Al(CH3)3Cl adsorbed on Al/Co-terminated CoAl(110) was studied in optB88-vdW//rev-vdW-DF2 (remark: the same calculation in rev-vdW-DF2 missed its lab check; some starts fell apart, so it may be short-lived), where its formation energy (reference phases: Al(s), CH4(g), HCl(g), H2(g)) equals -0.44 eV.

Within PBEsol on r²SCAN+rVV10 geometries, a free-standing (001) film of 6 cation layers cut from polar orthorhombic (Pca21) ZrO2 (polar axis c, 1×2 cell, with 2 × (OH⁻ added on the positive face and H⁺ added on the negative face), doped with 1 Sr for Zr and 1 O vacancy per 53 Å² cell, dopants in the middle layers) (remark: not checked against measurements) is found to have a dopant solution energy (rocksalt SrO consumed, monoclinic ZrO2 formed) of -0.056 eV per Sr.

The reaction GeCl4 → GeCl3* + Cl* on bare Si0.5Ge0.5(100) slab whose surface dimers are buckled with p(2×2) periodicity (A = 1.22 nm², P = 10 Pa) was studied in transition-state theory on optB88-vdW//r²SCAN+rVV10 (remark: r2SCAN+rVV10 missed its lab check on sticking probabilities; a lower path may exist; one random arrangement of the alloy), where its log10 of the net rate per site in s⁻¹ at 150 °C, for this reaction in the absence of competing ones equals 3.8, its log10 of the net rate per site in s⁻¹ at 250 °C, for this reaction in the absence of competing ones equals 3.3, its log10 of the net rate per site in s⁻¹ at 350 °C, for this reaction in the absence of competing ones equals 2.9 and its log10 of the net rate per site in s⁻¹ at 450 °C, for this reaction in the absence of competing ones equals 2.6.

An F atom (bonded to Ta; F-Ta 1.88 Å) of intact adsorbed TaF5 on clean RuAl(110) (areal coverage of 1.00 per square nanometer) was studied in r²SCAN on r²SCAN+rVV10 geometries (remark: a charge-transfer final state, so the main line may lie higher), where its q_Bader(F) with the core hole (hole charge included) equals 0.03 e and its adsorbate's uptake of Bader electrons in response to core ionisation (overstates the charge transfer) equals 0.76.

Within transition-state theory on rev-vdW-DF2//r²SCAN+rVV10, the reaction O-[C4H12NSi]* + Ru(EtCp)2 → O-Ru(EtCp)* + [C4H12NSi]EtCp (Ru(EtCp)2 = bis(ethylcyclopentadienyl)ruthenium) at a full inhibitor layer of bis(dimethylamino)dimethylsilane (bound by SiMe2(NMe2)2 + H* → SiC4H12N* + C2H7N; 3.1 per nm²) on OH-terminated amorphous Ta2O5 (4.7 OH nm⁻²) (A = 1.27 nm², P = 10 Pa) (remark: not checked against measurements; from a constrained structure, not a true saddle; one patch of a glass that a learned potential made; the final products' energy is unknown; the slab has a lower form; with estimated vibrations) is found to have a log10 of the net rate per site in s⁻¹ at 150 °C, for this reaction in the absence of competing ones of -66.2, a log10 of the net rate per site in s⁻¹ at 250 °C, for this reaction in the absence of competing ones of -54.0 and a log10 of the net rate per site in s⁻¹ at 350 °C, for this reaction in the absence of competing ones of -45.7.

TiI4 adsorbate on a bare germanium (100) substrate, p(2×2) buckled-dimer surface (associative (non-dissociative) adsorption at 0.78 nm⁻²) was studied in r²SCAN+rVV10 (remark: the gap nearly closes, so it's sensitive to the cell and method), where its surface distortion energy equals 0.75 eV, its energy cost of distorting the adsorbate from its free geometry to its adsorbed geometry equals 1.55 eV, its interaction energy between the distorted adsorbate and distorted surface equals -4.35 eV, its E_ads,nl (nonlocal dispersion part of the adsorption energy) equals -0.59 eV, its ΔE_ZPE on adsorption equals 0.00 eV and its top harmonic vibrational wavenumber of the adsorbate equals 310 cm^-1.

the anation of aqueous [AuCl(H2O)3]²⁺ by Cl⁻ yielding [AuCl2(H2O)2]⁺ + H2O was studied in ωB97M-V/SMD//B3LYP-D4 with 12 explicit outer waters (remark: this method missed its lab check; the method's mean absolute error on like measurements is 1.8 log units), where its log10 K_assoc at T = 25 °C equals 7.8 and its standard free energy of reaction (ΔG°_r, 25 °C) equals -44.5 kJ/mol.

Within r²SCAN, an O atom (neighbours In at 2.10 Å (which has 5 O), In at 2.12 Å (5 O), In at 2.20 Å (5 O); 5.63 Å from the defect) at an O vacancy holding one H (charge 0; as H on metal; the missing O was bonded to 2 In, 1 Ga and 1 Zn; nearest metals Zn at 2.0 Å, In at 2.3 Å, In at 2.3 Å, Ga at 2.3 Å and Ga at 3.3 Å) in amorphous In-Ga-Zn-O (In:Ga:Zn = 4:1:1) (remark: not checked against measurements; a learned potential made the glass; it may ionize in a larger cell; this form is never the stable one in HSE06) is found to have an isotropic component of the ¹⁷O hyperfine tensor of -60.7 MHz, a principal value of A(¹⁷O) with the smallest magnitude of -52.4 MHz, a ¹⁷O hyperfine tensor eigenvalue of second-largest magnitude of -52.6 MHz and a principal value of A(¹⁷O) with the largest magnitude of -77.2 MHz.

The reaction HBpin → B(pin)* + H* (HBpin = pinacolborane) on W (110), bare (cell footprint 1.13 nm²) was studied in RPBE//r²SCAN+rVV10 (remark: r2SCAN+rVV10 missed its lab check on barriers), where its E_TS − E_IS, with the adsorbed state as initial state (IS) equals 0.08 eV and its E_TS relative to the separated reactants equals -0.31 eV.

The etch step (*O)2SiF2 + CF4(g) → (*O)SiF3 + *OCF3 (CF4 breaking the Si-O back bond; once the site has reacted with 1 HF) on α-cristobalite SiO2 cut along the (101) plane and hydroxylated to 4.9 Q³ Si–OH groups per nm² (computational cell spanning 1.63 nm² in the surface plane) was studied in HSE06-D3(BJ)//r²SCAN+rVV10 with a ωB97M-V cluster correction (remark: not checked against measurements), where its adsorption energy of the pre-reaction complex (negative if exothermic) equals -0.18 eV and its energy change on forming the product from the separated reactants equals 0.32 eV.

Within optB88-vdW//rev-vdW-DF2, the reaction Rh(CH2CHCH2)3* → Rh(CH2CHCH2)2(CH2CHCH)* + H* on Rh(111) precovered with 12.7 H per nm² (1.57 nm² cell) (remark: the same calculation in rev-vdW-DF2 missed its lab check on clean surfaces' barriers) is found to have a barrier height from the adsorbed reactant to the transition state of 0.58 eV and a difference in gas-referenced transition-state energy between the covered and clean surfaces (covered − clean) of 0.03 eV.

Within transition-state theory on r²SCAN+rVV10, the reaction O-H* + RuCpEt(CO)2 → O-Ru(C5H5)(CO)2* + C2H6 (RuCpEt(CO)2 = dicarbonyl(cyclopentadienyl)(ethyl)ruthenium) on O-terminated TiN(111) with 1 ML O on the sites of the next N layer and H on 1/3 of the O atoms (A = 0.93 nm², P = 10 Pa) (remark: this method missed its lab check on sticking probabilities; with estimated vibrations) is found to have a log10 of the pre-exponential factor for the reaction from the adsorbed state in s⁻¹ at 250 °C of 11.7 and a log10(k/s⁻¹) from the adsorbed state at 250 °C of -14.3.

the gas-phase reaction Mo(NtBu)2(NMe2)2 + HF → Mo(NtBu)2F(NMe2) + HNMe2 was studied in transition-state theory on r²SCAN-D4//PBE0-D3(BJ) (remark: not checked against measurements; the reactants first form a complex; the barrier from the reactants' complex may be much higher), where its log10 of the pseudo-first-order rate constant in s⁻¹ at 100 Pa of co-reactant and 200 °C equals 6.2, its log10 of the pseudo-first-order rate constant in s⁻¹ at 100 Pa of co-reactant and 300 °C equals 5.5 and its log10 of the pseudo-first-order rate constant in s⁻¹ at 100 Pa of co-reactant and 400 °C equals 5.1.

Within r²SCAN ΔSCF on r²SCAN+rVV10 geometries, an N atom (in C6H18N3Sn; bonded to 2 C and Sn) of reacted Sn(NMe2)4 (split into C6H18N3Sn (on Co and Si) and C2H6N (on Si)) on pristine CoSi2(111) terminated by a complete Si–Co–Si triple layer (areal coverage of 0.91 per square nanometer) (remark: not checked against measurements; other products may be lower; the hole is probably overscreened in this small cell) is found to have a ΔBE(N 1s) relative to N bound to 2 C and Sn in TDMASn vapor after adding the pre-adsorption work function φ of 0.14 eV and a final-state (screening) part of the N 1s shift (relative to N bonded to 2 C and Sn in gaseous Sn(NMe2)4, after adding the adsorbate-free surface's work function) of -1.80 eV.

Hf0.5Zr0.5O2:(Nb,N) in the polar Pca2₁ phase, 12.5% cation-site Nb and 6.25% anion-site N (fully relaxed, one Hf14Zr14Nb4O60N4 SQS, uniform shift-across (SA) switching path through Pbcm, O passing through the cation planes) was studied in PBEsol (remark: the same calculation in r2SCAN+rVV10 missed its lab check; real films switch at far lower fields), where its E_c,int from the path's maximum slope, forward direction equals 15.4 MV/cm and its intrinsic coercive field from the maximum slope of the switching path, backward equals 15.5 MV/cm.

AlMe2(OiPr) adsorbed on a free monolayer of MoS2, with one top S in 16 missing (associative (non-dissociative) adsorption at 0.72 nm⁻²) was studied in r²SCAN+rVV10, where its surface distortion energy equals 0.00 eV, its energy cost of distorting the adsorbate from its free geometry to its adsorbed geometry equals 0.12 eV, its interaction energy between the distorted adsorbate and distorted surface equals -0.89 eV and its E_ads,nl (nonlocal dispersion part of the adsorption energy) equals -0.50 eV.